Simulation summary

am-InGaZnO4, O atom (neighbours Zn at 1.85 Å (which has 4 O), In at 2.01 Å (5 O), In at 2.08 Å (5 O)), quenched structure 4, no defects, broadening of 1 eV, energy axis shifted so the ZnO peak matches experiment / LAK with a full core hole on r²SCAN geometries (remark: such values missed their lab check; a learned potential made the glass) / O K-edge absorption onset at a cross section of 0.25 Mb 531.46 eV / E_centroid (O K-edge XAS, 528–548 eV) 538.73 eV / O K-edge XAS peak position (1st of 3 peaks) 534.1 eV / O K-edge XAS peak position (peak 2 of 3) 537.7 eV / E_peak (O K-edge absorption, peak 3 of 3) 541.7 eV